At the optB88-vdW level, the (10-10) surface of Hf6GaP2 (P-62m) (12.3 Å film) (remark: doubtful: it includes the strain energy of another functional's geometry) shows a surface energy of 1.94 J/m2.

At the TASK level, neutral interstitial H ($\mathrm{H_{i}}$) in Cs$_{2}$PdH$_{4}$ (P4$_{2}$/mnm, no. 136) (28-site supercell) shows a net spin moment of the cell of 1 μB and a largest spin moment on one atom of 0.332 μB.